Simulation summary

An ordered monolayer of the alcohol C8H18O (R-OH → RO* + ½ H2, R = octyl) on pristine Al(111) (areal density 3.63 nm⁻², 1-molecule supercell) was studied in BEEF-vdW on rev-vdW-DF2 geometries (remark: not checked against measurements; a thicker slab binds a little more weakly), where its energy change per molecule on reaction of the gas with the uncoated surface (negative if energy is released) equals -1.53 eV.
An ordered monolayer of the phosphonic acid C4H11O3P (R-PO(OH)2 → RPO3H* + H*, R = butyl, H* on a surface anion) on bare monoclinic ZrO2(001) (2.48 molecules per nm², 2 per cell) was studied in BEEF-vdW on rev-vdW-DF2 geometries (remark: not checked against measurements; the surface may rebuild to a lower form; protons moved, so the layer isn't quite the equation's product; includes a rearrangement of the surface), where its energy change per molecule on reaction of the gas with the uncoated surface (negative if energy is released) equals -2.84 eV.
Within BEEF-vdW on rev-vdW-DF2 geometries, an ordered monolayer of the amine C12H27N (R-NH2 → RNH2*, R = dodecyl) on unmodified GaN (101̄0) surface (areal density 3.04 nm⁻², 1-molecule supercell) (remark: not checked against measurements; protons moved, so the layer isn't quite the equation's product) is found to have an energy change per molecule on reaction of the gas with the uncoated surface (negative if energy is released) of -2.54 eV.
An ordered monolayer of the carboxylic acid C12H24O3 (R-COOH → RCOO* + H*, R = 11-hydroxyundecyl, H* on a surface anion) on bare wurtzite ZnO(10-10) (4.47 molecules per nm², 3 per cell) was studied in rev-vdW-DF2 (remark: not checked against measurements), where its energy change per molecule on reaction of the gas with the uncoated surface (negative if energy is released) equals -2.90 eV and its reaction energy per unit area relative to the uncoated surface and gas-phase molecules (negative = favorable) equals -13.0 eV/nm².
Within r2SCAN+rVV10 on rev-vdW-DF2 geometries, an ordered monolayer of the carboxylic acid C9H18O2 (R-COOH → RCOO* + H*, R = octyl, H* on a surface anion) on uncovered (110) surface of TiO₂ with the rutile structure (areal density 3.49 nm⁻², 2-molecule supercell) (remark: not checked against measurements; sensitive to the slab's thickness) is found to have an energy change per molecule on reaction of the gas with the uncoated surface (negative if energy is released) of -2.36 eV.
Within r2SCAN+rVV10 on rev-vdW-DF2 geometries, an ordered monolayer of the sulfonic acid C10H5F17O3S (R-SO3H → RSO3* + H*, R = 1H,1H,2H,2H-perfluorodecyl, H* on a surface anion) on unmodified AlN (101̄0) surface (areal density 2.59 nm⁻², 2-molecule supercell) (remark: not checked against measurements) is found to have an energy change per molecule on reaction of the gas with the uncoated surface (negative if energy is released) of -6.03 eV.
An ordered monolayer of the carboxylic acid C13H26O2 (R-COOH → RCOO* + ½ H2, R = dodecyl) on pristine Ir(111) (areal density 5.24 nm⁻², 1-molecule supercell) was studied in rev-vdW-DF2 (remark: not checked against measurements; a thicker slab probably binds a little more strongly), where its energy change per molecule on reaction of the gas with the uncoated surface (negative if energy is released) equals -1.64 eV and its reaction energy per unit area relative to the uncoated surface and gas-phase molecules (negative = favorable) equals -8.6 eV/nm².